Formula & Symmetry & System & Functional & Remark & Result \\
\hline
Ga2O3 in the amorphous phase & - & O atom (bonded to 3 Ga at 1.82 to 1.97 Å), melt-quench model no. 8, without defects & LAK on r2SCAN geometries & such values missed their lab check; a learned potential made the glass & electric quadrupole coupling constant C_Q of the O-17 nucleus 5.25 MHz \\
isolated slab with 8 metal-atom layers built from bulk ferroelectric Pca21 HfO2 in the (011) orientation & - & polar axis: c, surface substitution: O by NH, 3 per face, cell area: 37 Å² & r2SCAN+rVV10 & not checked against measurements; it may have no barrier to the lower form; sensitive to the arrangement of H; only metastable; the k-mesh can miss a band edge & IP (P⁻ surface) 4.54 eV; electron affinity (EA) on the face with negative polarisation charge 1.78 eV \\
ligand exchange in water (C2H8N2 + [Rh(H2O)6]³⁺ ⇌ [Rh(C2H8N2)(H2O)4]³⁺ + 2 H2O) & - & ligand, in any protonation state: ethylenediamine & ωB97M-V/SMD//B3LYP-D4 with 12 explicit outer waters & this method missed its lab check; the method's mean absolute error on like measurements is 2.5 log units; a structure keeps a stray imaginary mode & common logarithm of the equilibrium binding constant at 25 °C 26.3; standard Gibbs free energy of reaction at 25 °C -149.9 kJ mol⁻¹ \\
As_2O≡Ga• defect near the interface of Al2O3 on cation-ended In0.5Ga0.5As(001) & - & 0.5 Å into the In0.5Ga0.5As from interface 1, the upper cation-terminated (001) face of In0.5Ga0.5As against Al2O3, total charge 0, reaction: among the atoms of Ga• + HCl, a step that breaks As-In, In-O, O-Al and Cl-H and forms In-O, In-Cl, Ga-H and Al-O & r²SCAN & one path at one site in one model; a more direct path may be much lower; an end point may not be fully relaxed; not checked against measurements & backward barrier 0.55 eV \\
amorphous In-Ga oxide (In:Ga = 1:1) & - & O atom (bonded to 2 In and 1 Ga; 3.61 Å from the defect) at interstitial H (charge +1; as a hydroxyl; nearest metals Ga at 2.4 Å, Ga at 2.4 Å, In at 2.8 Å, In at 2.9 Å and Ga at 3.0 Å) & r²SCAN & not checked against measurements; a learned potential made the glass; includes a lasting rearrangement of the glass; without the cell's charged background, about 0.2 eV higher per unit of positive charge; with the core hole its sign may differ & initial-state O 1s core-level binding energy shift relative to the O average in the defect-free film -0.11 eV; defect-induced initial-state shift in the O 1s binding energy of the same atom -0.04 eV \\
C & Fd-3m & Ge on C's site next to Mg on C's site, charge 0, atom: C with 3 C at 1.48 to 1.63 Å, 1 Mg at 1.83 Å and 1 Ge at 2.33 Å, 1.8 Å from the defect & r2SCAN ΔSCF & such values missed their lab check; one k-point can split like atoms by about 0.3 eV & C 1s XPS chemical shift relative to the defect-free host -1.88 eV; initial-state contribution to the C 1s core-level shift relative to the perfect crystal -1.54 eV; final-state contribution to the C 1s core-level shift relative to the perfect crystal -0.34 eV \\
the reaction 5 Mo(CO)6(g) + 9 SiH2Cl2(g) → Mo5Si3(s) + 6 SiHCl3(g) + 30 CO(g) + 6 H2(g) & - & - & ωB97M-V with measured sublimation enthalpies and rev-vdW-DF2's formation energy of the solid & this method missed its lab check & Δ_rH(298 K) 7.01 eV \\
gas-phase abstraction Sb(N(CH3)2)3 + OH → Sb(CH3NCH2)(N(CH3)2)2 + H2O & - & - & PW6B95-D3(BJ)//ωB97X-D3(BJ) & - & heat of reaction ΔH at 298 K -117.8 kJ mol⁻¹ \\
luzonite-type Ga0.75Al0.25As & - & Mg-on-Ga substitution (Mg_Ga), ordered alloy, elemental reference states for all atomic chemical potentials & HSE06 & not checked against measurements & energy of defect formation with the Fermi level at the gap centre 0.07 eV; stable charge state q at midgap E_F -1 e; defect formation energy at the valence band maximum (q = -1) 0.91 eV \\
Pt & Fm-3m & in tension along [100], other stresses relaxed & r²SCAN & a lower, probably false magnetic state was set aside; past the first instability in r2SCAN & volume strain ε_V in tension at ε = 22.5% 9.0 %; volume strain ε_V in tension at ε = 25% 10.3 %; volume strain ε_V in tension at ε = 27.5% 11.8 %; volume strain ε_V in tension at ε = 30% 13.3 %; volume strain ε_V in tension at ε = 32.5% 14.8 %; volume strain ε_V in tension at ε = 35% 16.3 % \\
amorphous In-Ga-Zn-O (In:Ga:Zn = 1:4:1) & - & O atom (neighbours Ga at 1.86 Å (which has 4 O), Ga at 1.87 Å (4 O), In at 2.18 Å (5 O)), pristine structure from quench run 3, 1 eV line broadening, absolute energy scale set by the measured peak of ZnO & r2SCAN with half a core hole & such values missed their lab check; a learned potential made the glass & oxygen K-edge photoabsorption onset (defined by σ reaching 0.25 Mb) 532.81 eV; center of gravity of the O K-edge absorption from 528 to 548 eV 539.14 eV; energy position of peak 1 of 3 in the O K-edge X-ray absorption near-edge structure 536.4 eV; photon energy of O K-edge absorption peak 2 of 3 538.4 eV; O K-edge XANES peak position (peak 3 of 3) 546.9 eV \\
cubic boron nitride & No. 216 & H in an interstitial position next to a missing B atom (H_i–v_B), charge +1, spin 3/2, about C3v symmetry, nucleus: N with 1 H at 1.03 Å and 3 B at 1.56 Å, 2.78 Å from the atom with the most spin & r2SCAN on HSE06 geometries & a state with opposed spins is lower; not HSE06's ground state & ¹⁴N quadrupole coupling constant e²qQ/h 1.37 MHz; atomic spin population (Voronoi partitioning) 0.055 electrons \\
HfC & Fm-3m & dissolved Au, rich limits set by the pure elements or spontaneous vacancies, ignoring other compounds & optB86b-vdW on r2SCAN geometries & the same calculation in r2SCAN missed its lab check; this route is in doubt & equilibrium activation energy for diffusion by the Hf vacancy mechanism, relative to its most stable site (Hf-rich limit) 13.41 eV; activation energy for Hf-vacancy-mediated diffusion at equilibrium under C-rich conditions, referenced to the most stable site 9.15 eV \\
reaction Sc(Me-amd)Cp2* → Sc(Me-amd)(Cp)* + (Cp)* on Sc/Si-terminated ScSi(010) (axes c < a < b) & - & Me-amd: N,N'-dimethylacetamidinate & harmonic transition-state theory on RPBE//rev-vdW-DF2 & an adsorbate's ring lies on the surface, and has nearly left its metal & 200 °C forward rate constant, log10(k/s⁻¹) 13.0; 300 °C forward rate constant, log10(k/s⁻¹) 13.1; 400 °C forward rate constant, log10(k/s⁻¹) 13.1 \\
Si2CN4 & Aea2 & Mo on Si's site & DD-RSH-CAM & - & maximum stable charge state, q_max 2 e \\
θ-aluminium oxide & - & Mo_i diffusion, path: the lowest for long-range travel along one line, charge +2 & r²SCAN & a rival form or path lies close; not checked against measurements & pressure derivative of the migration barrier, dE_m/dP 2.7 Å³ \\